compound  space group  theory  remark  mixing enthalpy with respect to Fd-3m YbIr2 and Fd-3m YbPd2 [meV per atom]
rhombohedral IrPd3Yb2  R-3m  SevenNet-l3i5 (machine-learned potential)  doubtful: the cell and its end members may not have kept one structure  75.56